Simulation summary

MoNbSi2C4 (space group P3m1), P3m1 ordered phase, 20% dissimilar pairs
functional: mBEEF
D(E) averaged from about 0.4 eV below to about 0.4 eV above EF: 0.399 states/eV per atom

TiTa2Sr3O9 (space group P-3m1), uniaxially strained by -2.4% along [11-20]
functional: LDA
D(E) averaged from about 0.4 eV below to about 0.4 eV above EF: 0.204 states/eV per atom
strain energy: 5.700 meV atom⁻¹
axial stress under uniaxial loading (tensile positive): -6.211 GPa

VZnO3 (space group R-3)
functional: PBEsol
D(E) averaged from about 0.4 eV below to about 0.4 eV above EF: 0.519 states/eV per atom
spin polarisation of the electronic states near the Fermi level: 81.97 %
max. atomic spin moment ms: 0.970 μB

Sn3Ga2Cd2 (space group P1)
functional: r2SCAN
D(E) averaged from about 0.4 eV below to about 0.4 eV above EF: 0.413 states/eV per atom
total energy minus that of the P-1 configuration in which 50% of pairs are unlike: 3.699 meV atom⁻¹

CrW4NbN6 (space group P-6m2), ferromagnetic (0001) planes stacked antiferromagnetically
functional: r2SCAN
D(E) averaged from about 0.4 eV below to about 0.4 eV above EF: 0.446 states/eV per atom
max. atomic spin moment ms: 3.077 μB

Zn2Ni4TiGe (space group Immm)
functional: PBEsol
D(E) averaged from about 0.4 eV below to about 0.4 eV above EF: 0.548 states/eV per atom
G_VRH: 52.07 GPa
Hill-averaged Young's modulus: 141.9 GPa
highest zone-center phonon frequency of the computed cell: 329.0 1/cm
total energy minus that of the P4/mmm configuration in which 100% of pairs are unlike: -6.580 meV atom⁻¹
Poisson's ratio from the Hill-averaged bulk and shear moduli: 0.363

Zr5Ge3 (space group P63/mcm), at 6 GPa
functional: r2SCAN
D(E) averaged from about 0.4 eV below to about 0.4 eV above EF: 0.467 states/eV per atom

BaSr2RuSb2O6 (space group P3m1), +2% biaxial strain in the (0001) plane
functional: OFR2
D(E) averaged from about 0.4 eV below to about 0.4 eV above EF: 0.350 states/eV per atom

NbCrN2 (space group Cm)
functional: TM
D(E) averaged from about 0.4 eV below to about 0.4 eV above EF: 0.182 states/eV per atom
max. atomic spin moment ms: 2.437 μB

Y3ScGa2Se6 (space group Cm)
functional: OFR2
D(E) averaged from about 0.4 eV below to about 0.4 eV above EF: 0.482 states/eV per atom

PtVSe2Te2 (space group Cm), up-up-down magnetic order
functional: rVV10
D(E) averaged from about 0.4 eV below to about 0.4 eV above EF: 0.527 states/eV per atom
spin polarisation of the electronic states near the Fermi level: 13.04 %
max. atomic spin moment ms: 0.883 μB
energy relative to the ferromagnetically initialized solution: 26.74 meV per V atom

Pt3Pd3Co (space group R3m), ferromagnetic (0001) planes stacked antiferromagnetically
functional: PBEsol
D(E) averaged from about 0.4 eV below to about 0.4 eV above EF: 1.402 states/eV per atom
max. atomic spin moment ms: 1.997 μB